Crystal, Symmetry, Functional, Theoretical density [g/cm³], Mean distance to the closest neighbouring atom [Å], Lattice parameter a [Å], Cell parameter along the c axis [Å], d_min(Mo–any atom) [Å], measured
1T-MoTe2, P-3m1, rev-vdW-DF2, 7.642, 2.745, 3.508, 7.161, 2.745, "MoTe2 (2H (α), P63/mmc): density 7.8 g/cm³"